ωB97X-D3(BJ) predicts that gaseous TiF2(OH)⁺ (singlet, cation of: difluoro(hydroxo)titanium) has a zero-point energy of 0.476 eV, a lowest normal-mode frequency (harmonic) of 124 1/cm and a maximum harmonic wavenumber ν̃_max of 3799 1/cm.

rev-vdW-DF2//r2SCAN+rVV10 gives RuCpEt(CO)2 adsorbed on 4H-SiC(0001), with one OH on each top Si atom (coverage 1.02 per nm², intact) (remark: not checked against measurements; an idealized termination) an adsorption energy E_ads (negative = exothermic) of -0.54 eV.

ωB97M-V//ωB97X-D3(BJ) gives the gas-phase dissociation Sn(tBu)(NMe2)2⁻ → Sn(tBu)(NMe2)⁻ + NMe2 (remark: not checked against measurements) a dissociation energy at 0 K of 2.60 eV.

ωB97M-V/SMD//B3LYP-D4 predicts that hydrolysis of the Ge–Si bond in the SiGe cluster model GeH(GeH₃)₂-SiH₃ by H2O in aqueous solution (3 further explicit waters, in pure water, an alternative to the lowest path found, direct path with no adduct) (remark: this method missed its lab check; ωB97M-V's barriers for Ge and SiGe are far above those from measured etch rates) has a free energy of activation ΔG_act (25 °C, max. rise from reactants or any prior minimum) of 202.4 kJ mol⁻¹.

HSE06 on r2SCAN geometries gives a Ga atom (neighbours O at 1.87, 1.90, 1.96, 1.96 and 2.02 Å; nearest metal In at 2.95 Å; 4.26 Å from the defect) at interstitial H (charge 0; as H on metal; nearest metals Zn at 1.8 Å, Ga at 2.7 Å, Zn at 2.8 Å, Ga at 3.1 Å and Ga at 3.2 Å) in non-crystalline InGaZnO₄ formed by cooling at 3 kelvin per picosecond (remark: a learned potential made the glass; this form is never the stable one in HSE06) a s-orbital spin population in the atom's PAW sphere of 0.000 electrons, an atomic p spin population (PAW sphere) of 0.002 electrons and a d-orbital spin population in the atom's PAW sphere of 0.001 electrons.

DFT-r2SCAN gives Hg on Hf's site in monoclinic HfO2 (space group P21/c) (net spin 1 μB at charge +1 and 0 μB at charge 0) (remark: such values missed their lab check) a PL FWHM (0 K, electron capture, initial charge +1) of 0.44 eV.

DFT-PBEsol gives polar orthorhombic (Pca21) Hf0.5Zr0.5O2 with Gd on 6.25% of the cation sites, Ge on 3.12% of the cation sites and compensating vacancies on 1.56% of the O sites (stress-free, one quasi-random Zr15Hf14Gd2GeO63 cell) (remark: not checked against measurements) a unit-cell edge length a of 5.248 Å, a lattice constant b of 5.057 Å and a lattice parameter c of 5.086 Å.

r2SCAN + spin-orbit coupling + Boltzmann transport with a constant mean free path predicts that MnP-type zirconium monotelluride (space group Pnma, No. 62) (r2SCAN structure, axes b < c < a) (remark: the same calculation in r2SCAN missed its lab check) has an ordinary low-field Hall coefficient RH for B ∥ a at 295 K (negative for electrons) of -20.1 ×10⁻¹⁰ m³/C, an ordinary Hall coefficient R0 at 295 K in a weak field parallel to b (negative for electron-like carriers) of 9.44 ×10⁻¹⁰ m³/C, a 295 K low-field ordinary Hall coefficient (B along c, electrons negative, holes positive) of -28.2 ×10⁻¹⁰ m³/C and an ordinary RH at 295 K (low-field limit, directional average, negative if electron-like) of -12.9 ×10⁻¹⁰ m³/C.

a collision-limit estimate on PBE0-D3(BJ) predicts that the gas-phase reaction Ni(CO)3(PH3) → Ni(CO)2(PH3) + CO (remark: not checked against measurements) has a common logarithm of an upper bound on the high-pressure-limit rate constant in s⁻¹ at 200 °C of 5.1, a common logarithm of an upper bound on the high-pressure-limit rate constant in s⁻¹ at 300 °C of 7.4 and a common logarithm of an upper bound on the high-pressure-limit rate constant in s⁻¹ at 400 °C of 9.0.

r2SCAN+rVV10 gives pseudomorphic Ag on bare TiN(100) (1 monolayer) an electronic work function (EWF) of 4.87 eV, a nearest-neighbour distance between first-layer atoms and substrate N atoms of 2.48 Å, a Bader charge q per atom, first atomic layer of -0.09 e, an abs(μ_spin) per atom (Hirshfeld, top layer) of 0.00 μ_B and an Ed − EF of the surface layer of -3.84 eV.

DD-PBE0 predicts that the F_O defect in a-In-Zn-O (In/Zn = 1/2) (at an O site originally bonded to Zn at 1.88 Å, Zn at 1.92 Å, Zn at 1.94 Å, Zn at 2.12 Å, Fermi level at the conduction band minimum, against ½F2 and ½O2) (remark: a learned potential made the glass; not checked against measurements; one site in one model) has a defect formation energy E^f[X^q] for q = +1 of -1.07 eV and a defect formation energy E^f[X^q] for q = -1 of 0.87 eV.

binary-encounter-Bethe (BEB) theory on Hartree-Fock orbitals with an ωB97M-V threshold gives gaseous SiF2(OtBu) (name: (tert-butoxo)difluorosilicon) (remark: not checked against measurements) an ionization rate constant Kiz for Maxwellian electrons at Te = 2 eV of 1.9e-16 m³/s, an ionization rate constant Kiz for Maxwellian electrons at Te = 3 eV of 1.7e-15 m³/s, an ionization rate constant Kiz for Maxwellian electrons at Te = 5 eV of 1.3e-14 m³/s and an ionization rate constant Kiz for Maxwellian electrons at Te = 10 eV of 8.2e-14 m³/s.